| Crystal | Symmetry | System | Functional | Remark | Formation energy [eV per atom] |
|---|---|---|---|---|---|
| CuSnBi | R-3m | - | HSE06+D3(BJ) | - | 0.1 |
| Sc₈SnPb₃N₂ | Amm2 | - | DFT (LDA) | doubtful: it includes the strain energy of another functional's geometry | -1.2 |
| In₅MnPt₆ | Immm | - | DFT (LDA) | doubtful: it includes the strain energy of another functional's geometry | -0.3 |
| Y₂MnZrS₆ | R3 | - | DFT (LDA) | doubtful: it includes the strain energy of another functional's geometry | -1.8 |
| Ti₃VMo₄Pd₄ | P-1 | - | DFT (PBEsol) | - | -0.4 |
| Ca₂LaYCu₂Se₆ | Pm | - | SevenNet-l3i5 (machine-learned potential) | - | -1.5 |
| SnTe2 | P63mc | - | HSE06+D3(BJ) | doubtful: it includes the strain energy of another functional's geometry | -0.1 |
| Cu2HgPbS3Se | P1 | P1 order with 50% unlike pairs | hybrid DFT (HSE06) | doubtful: it includes the strain energy of another functional's geometry | -0.2 |
| Cs2CdSnTeSe3 | P21 | - | SevenNet-l3i5 (machine-learned potential) | - | -0.8 |
| Zr₃TaSn₂ | P-3m1 | - | WC | doubtful: it includes the strain energy of another functional's geometry | -0.4 |
| BiTaTe₄ | C2/m | - | HSE06+D3(BJ) | doubtful: it includes the strain energy of another functional's geometry | -0.2 |
| Cs2RbTaS2Se2 | Ccc2 | - | PET-OMat-S (machine-learned potential) | - | -1.2 |
| LiNiGa6 | P4/mmm | - | DFT (r2SCAN) | - | -0.2 |
| RhTeBr | R3m | - | r²SCAN+rVV10 | - | -0.6 |
| TaTiCoIn | P4mm | - | DFT (r2SCAN) | doubtful: it includes the strain energy of another functional's geometry | -0.1 |
| Ga₇AlSe₈ | P3m1 | - | r²SCAN+D3(BJ) | - | -0.7 |
| K2MgZrSe3S | C2/m | C2/m order with 50% unlike pairs | DFT (LDA) | doubtful: it includes the strain energy of another functional's geometry | -1.5 |
| LiLa2AuO2Te2 | P-4m2 | - | MACE-MPA-0+D3(BJ) (machine-learned potential) | - | -2.2 |
| Ba₂N | R-3m | - | SevenNet-l3i5 (machine-learned potential) | doubtful: it includes the strain energy of another functional's geometry | -0.5 |
| Cu2HgSiSeS2Te | Cm | - | BEEF-vdW | - | -0.3 |
| CsLi₂Br₃ | P-4m2 | - | DFT (r2SCAN) | - | -1.9 |
| NiAg₅ | Cmmm | - | PET-OMat-S (machine-learned potential) | - | 0.1 |
| SrIrRhO₆ | P-31m | - | DFT (PBEsol) | - | -1.3 |
| Ga₄NAs₃ | Pmm2 | - | DFT (PBEsol) | - | -0.2 |